formula & symmetry & case & functional & remark & result \\
\hline
Ta3O7F & Cmmm & (010) surface, 5.3 Å film & EV93 & - & IP 5.41 eV \\
Pt$_{2}$HfSSe$_{5}$ & P3m1 & Te$_{\mathrm{Se}}$ center (site 5 of 5), site fraction 1/20 & rVV10 & - & energy of substitution 0.84 eV \\
Pt$_{2}$IrMn & P4/mmm & - & DFT (r2SCAN) & - & N(E) within ~0.4 eV of E$_{F}$ 0.738 states/eV per atom; maximum atom-resolved spin moment 3.835 Bohr magnetons \\
SnSiGe$_{2}$ & C222 & neutral V$_{\mathrm{Si}}$ center (site 1 of 2), supercell of 24 atoms & hybrid DFT (HSE06) & - & calculated E$_{gap}$ (HOMO-LUMO) 0.000 eV \\
YAgCuIn & F-43m & (110) surface, 9.5 Å film & DFT-PBEsol & - & surface energy γ 1.27 J/m2 \\
AlCdLa$_{3}$S$_{7}$ & P6$_{3}$ & neutral Li$_{\mathrm{i}}$ center, pure-element reservoirs, 24-atom supercell & WC & doubtful: it includes the strain energy of another functional's geometry & formation enthalpy 0.01 eV \\
(110) CoMn$_{2}$Sb surface & F-43m & 6.3 Å thick film & hybrid DFT (HSE06) & - & N(E) within ~0.2 eV of E$_{F}$ 0.172 states/eV per atom; spin polarisation near the Fermi level 25.34 %; maximum atom-resolved spin moment 4.239 Bohr magnetons \\
(010) Tl$_{5}$F$_{3}$Br$_{2}$ surface & C2/m & 6.4 Å thick film & hybrid DFT (HSE06) & - & IP 5.85 eV \\
Zr2Co2Al & Immm & (010) surface, 10.4 Å film & DFT (LDA) & - & workfunction 4.46 eV \\
(010) Zr$_{5}$YN$_{6}$ surface & C2/m & 14.6 Å thick film & r²SCAN+SOC & - & N(E) within ~0.2 eV of E$_{F}$ 0.319 states/eV per atom \\
(010) W$_{3}$Ta surface & Immm & 4.5 Å thick film & optB86b-vdW & - & workfunction 4.76 eV \\
Sn$_{3}$Si$_{6}$C & Imm2 & - & DFT-PBEsol & - & N(E) within ~0.2 eV of E$_{F}$ 0.131 states/eV per atom \\
Ge$_{8}$SiC & Imm2 & As$_{\mathrm{Si}}$ center, site fraction 1/5 & r²SCAN+rVV10 & doubtful: it includes the strain energy of another functional's geometry & energy of substitution 0.32 eV \\
AgMg$_{2}$BaGe & I4mm & - & vdW-DF3-opt2 & - & N(E) within ~0.4 eV of E$_{F}$ 0.452 states/eV per atom \\
Pt$_{3}$TaSe$_{8}$ & P-3m1 & P$_{\mathrm{Se}}$ center (site 2 of 4), site fraction 1/24 & r²SCAN+D3(BJ) & - & cell length a 3.671 Å; lattice parameter c 21.96 Å; ⟨d⟩ from the doped site to its 3 NNs 2.368 Å; relative change in volume per atom -2.501 % \\
Ta3Mo & P-1 & neutral Ta-on-Mo antisite, 32-atom cell, Ta-rich & r²SCAN+SOC & doubtful: it includes the strain energy of another functional's geometry & formation enthalpy -0.04 eV \\